When Zr3SeS in Cmcm is calculated with PET-MAD-S 1.6 (machine-learned potential), the formation energy is -1.32 eV per atom.
When the (010) surface of Ba3NF3 in P21/m (8.0 Å film) is calculated with HISS, the ionization potential is 2.64 eV.